a-InGaZnO4, O atom (bonded to 1 In, 2 Ga and 1 Zn; 2.92 Å from the defect) at an O vacancy (charge 0; the missing O was bonded to 2 In and 2 Ga; nearest metals In at 1.6 Å, Ga at 2.0 Å, Ga at 2.4 Å, In at 2.6 Å and Zn at 2.9 Å) by LAK on r2SCAN geometries (remark: such values missed their lab check; a learned potential made the glass) => quadrupole coupling C_Q of ¹⁷O -3.42 MHz